Within mBJ, InAl2GaAs2Bi2 in Cm is found to have a median optical transition energy of 3.430 eV.